DFT results

Task: estimate the PBEsol result for the band of the antisymmetric C-H stretch of CH3 bonded to O (the lower in wavenumber of 2 such; 2 modes per cell) at the reacting site after the step Si-H* + Si(nPr)(OMe)3 → Si-Si(nPr)(OMe)2* + MeOH on Si(100)-(2×1), with one H on each dimer atom (1.2 nm² cell) (remark: the product may have lower forms).
Answer: mean length of the stretching bonds 1.107 Å

Q: What does r2SCAN+rVV10 give for the band of the antisymmetric Si-N stretch of NH bonded to two Si (one mode per cell) at the reacting site after the step N-H* + SiMe2(NMe2)2 → N-SiMe(NMe2)2* + CH4 on β-Si$_3$N$_4$(0001) with 6.0 NH$_2$/nm² and 6.0 NH/nm² (1.5 nm² per periodic cell) (remark: the product may have lower forms)?
A: The mean length of the stretching bonds is 1.728 Å, the Cartesian force constant between the bond's two atoms (along the bond) is 18.3 eV/Å² and the share of the named motion in the band is 64 %.